Computed values

| Formula | Case | Functional | Normal component of the OSiCl₃ kinetic energy after 100.59 fs [eV] | Normal component of the OSiCl₃ kinetic energy after 122.88 fs [eV] | Normal component of the OSiCl₃ kinetic energy after 145.61 fs [eV] |
|---|---|---|---|---|---|
| Cl-substituted α-quartz SiO₂(0001) (9.7 geminal silanols nm⁻² before, 9.7 nm⁻² OH → Cl) | recoil ejection of OSiCl3 from the surface, individual trajectory after a 21.11 eV surface-normal kick toward the vacuum on OSiCl₃ as a whole, linked to the slab by 1 O–Si bond, its O located 2.95 Å below the uppermost atom, 1.44 nm² cell at 0 K | r2SCAN molecular dynamics | 3.92 | 3.79 | 3.79 |